ωB97X-D3(BJ) predicts that gaseous Fe(dmbd) (name: (2,3-dimethylbutadiene)iron) has a smallest iron–carbon internuclear separation (central atom to ligand) of 2.035 Å and a maximum Fe–C distance (central atom to ligand) of 2.301 Å.
r²SCAN on r²SCAN+rVV10 geometries predicts that an N atom (in C3H9AlN; bonded to 3 C and Al) of reacted AlH3(NMe3) (split into C3H9AlN (on Ir) and 3 × H (on Ir)) on clean (111) surface of iridium (0.98 nm⁻² coverage) (remark: other products may be lower; the hole is probably overscreened in this small cell) has a QTAIM charge of N in the presence of the core hole, including the hole's charge of -1.21 e and a Bader electron gain ΔN of the adsorbate in response to core ionization (overestimates the transferred charge) of 0.53.
scalar-relativistic MP2 predicts that an isolated neutral N–K atom pair (energy: CM frame, scattering: classical, potential: repulsive part, state: lowest found) (remark: not checked against measurements) has an elastic momentum-transfer cross section Q_m at 100 eV of 2.03 Å², an elastic momentum-transfer cross section Q_m at 300 eV of 1.18 Å², an elastic momentum-transfer cross section Q_m at 1000 eV of 0.499 Å² and an elastic momentum-transfer cross section Q_m at 3000 eV of 0.196 Å².
PBEsol on r²SCAN+rVV10 geometries gives perovskite SrTiO3 with 1 N_O and 1 F_O substitutions in 4 formula units (lowest-energy ordering sampled, stress-free Pm structure, pseudocubic axes labeled so that a ≤ b ≤ c) (remark: not checked against measurements; functionals give different space groups) a site-averaged aa component of the O Born effective charge tensor of -3.38 e, an avg. O Born effective charge (BEC, bb component) of -3.40 e, a ⟨Z*_cc⟩ of O of -2.56 e, a site-averaged aa component of the N Born effective charge tensor of -1.84 e, an avg. N Born effective charge (BEC, bb component) of -1.93 e and a ⟨Z*_cc⟩ of N of -6.87 e.
r²SCAN+rVV10 predicts that SiMe3(NMe2) adsorbed on amorphous HfO2 with 6.7 OH per nm² (molecularly adsorbed at 0.84 per nm²) (remark: one small patch, and a learned potential made the glass) has a shortest N-Hf bond length between adsorbate and surface of 2.67 Å, a maximum change in Si–N bond length upon adsorption of 0.071 Å, a maximum change in C–N bond length upon adsorption of 0.028 Å and a maximum change in Si–C bond length upon adsorption of -0.012 Å.
HSE06 gives an interstitial O2 molecule in amorphous In-Ga oxide (In:Ga = 1:2) (at a site beside a void where it rests at charge 0 as a triplet O2 molecule, with O bonded to no metal, and O bonded to no metal) (remark: a learned potential made the glass; not checked against measurements, and a related check on crystals missed; one site in one model; includes a lasting rearrangement of the glass) a transition level ε(2-/0) measured down from the CBM of 0.60 eV, a transition level ε(-/0) measured down from the CBM of 0.60 eV and a transition level ε(2-/-) measured down from the CBM of 0.61 eV.
HSE06 on r²SCAN geometries gives an O atom (bonded to 2 In and 2 Zn; 2.85 Å from the defect) at an O vacancy holding one H (charge -1; as H on metal; the missing O was bonded to 1 In and 2 Zn; nearest metals Zn at 1.8 Å, Zn at 2.0 Å, In at 2.2 Å, In at 3.2 Å and Zn at 3.3 Å) in amorphous In-Zn oxide (In:Zn = 1:2) (remark: such values missed their lab check; a learned potential made the glass; it may ionize in a larger cell; metals trap two of the electrons, and in HSE06 such forms are almost never as stable as charge +1) a C_Q(¹⁷O) of -4.22 MHz.
binary-encounter-Bethe (BEB) theory on Hartree-Fock orbitals with an ωB97M-V threshold predicts that gaseous Mo(CO)5(CNMe) (name: pentacarbonyl(methyl isocyanide)molybdenum) (remark: not checked against measurements; its ionization threshold is unsure; Hartree-Fock's electronic state may differ from DFT's) has a peak electron-impact total ionization cross section (TICS) of 24.4 Å² and a peak position of the electron-impact ionization cross section of 86 eV.
scalar-relativistic LDA gives an isolated pair of neutral Al and Tc atoms (lowest electronic state found, relative to the separate atoms) (remark: not checked against measurements) an energy relative to the separated atoms at R = 0.5 Å of 1072.4 eV, an energy relative to the separated atoms at R = 0.6 Å of 601.6 eV, an energy relative to the separated atoms at R = 0.7 Å of 366.1 eV, an energy relative to the separated atoms at R = 0.8 Å of 232.6 eV, an energy relative to the separated atoms at R = 0.9 Å of 149.0 eV and an energy relative to the separated atoms at R = 1 Å of 94.46 eV.
r²SCAN+rVV10 predicts that a loss peak (mostly the Mo-N stretch of N bonded to Mo and Si) in the infrared difference spectrum (after less before, reacting groups only, field normal to the surface, 20 cm-1 line width) of the step N-MoF5* + NH3 → N-MoF4(NH2)* + HF (earlier: MoF6 binds at N-H and loses F as HF; one surface proton had also moved) on β-Si3N4(0001) with 6.0 NH2/nm² and 6.0 NH/nm² (cell area 1.5 nm²) (remark: not checked against measurements; the product may have lower forms) has a magnitude of the negative IR difference peak per cell, as the intensity of one line of equal height of 180 km/mol.
ωB97M-V//ωB97X-D3(BJ) predicts that the gas-phase dissociation n-C3F7OCF=CF2⁻ → n-C3F7⁻ + CF2CFO (parent molecule: perfluoro(propyl vinyl ether)) (remark: not checked against measurements) has a D(0 K) of 0.56 eV.
HSE06-D3(BJ)//r²SCAN+rVV10 predicts that the reaction O-H* + PH3 → O-PH2* + H2 on amorphous SiO2 with 4.1 OH per nm² (1.45 nm² cell) (remark: not checked against measurements; one patch of a glass that a learned potential made; the slab has a lower form) has an energy of the adsorbed products relative to the separated reactants of 0.03 eV, a reaction energy from the separated reactants to the separated products of 0.10 eV and an energy required to desorb the gaseous product of 0.07 eV.
r²SCAN predicts that the sulfur-nitrogen pair (S_N–N_i) in wurtzite gallium nitride (charge 0, Cs symmetry, local vibrational mode: the 4th highest of 4, shared by the defect's N and S, in a phonon gap) (remark: its lab check passed, but had no case like this) has a vibrational frequency in the harmonic approximation of 398 cm⁻¹, a vibrational frequency in the harmonic approximation with the defect's sulfur-32 replaced by sulfur-34 of 397 cm⁻¹ and a ν̃_harm (¹⁴N → ¹⁵N at the defect's N) of 393 cm⁻¹.
RPBE on rescaled rev-vdW-DF2 geometries predicts that O in place of one Ru atom 4.3 Å below the Al-terminated RuAl(100) surface (O relaxes off the site) (remark: the same calculation in rev-vdW-DF2 missed its lab check on pure metals) has a formation energy of substitutional O on the Ru site relative to H2O(g) − H2(g) and Ru(s) of 2.60 eV.
transition-state theory on r²SCAN+rVV10 gives the reaction C4H12NOSi* + H2O → C4H13NOSi + OH* at a full inhibitor layer of bis(dimethylamino)dimethylsilane (bound by SiMe2(NMe2)2 + H* → SiC4H12N* + C2H7N; 2.3 per nm²) on hydroxylated monoclinic ZrO2 (-111) surface with a bridging OH density of 4.5 nm⁻² (1.33 nm² slab cell, gas phase at 10 Pa) (remark: this method missed its lab check on layers' densities and losses; a higher saddle may lie on the way) a lg(r_net / s⁻¹) per site, competing pathways excluded, T = 150 °C of -5.2, a lg(r_net / s⁻¹) per site, competing pathways excluded, T = 250 °C of -3.9, a lg(r_net / s⁻¹) per site, competing pathways excluded, T = 350 °C of -3.2 and a lg(r_net / s⁻¹) per site, competing pathways excluded, T = 450 °C of -2.6.
HSE06 on r²SCAN geometries gives a Ga atom (bonded to 5 O; 3.49 Å from the defect) at an O vacancy holding one H (charge -1; as H on metal; the missing O was bonded to 3 Ga; nearest metals Ga at 1.6 Å, Ga at 1.6 Å, Ga at 2.1 Å, Ga at 3.3 Å and Ga at 3.4 Å) in a-Ga2O3 (remark: such values missed their lab check; a learned potential made the glass; metals trap two of the electrons, and in HSE06 such forms are almost never as stable as charge +1) a ⁷¹Ga NMR quadrupolar coupling parameter C_Q of 10.2 MHz.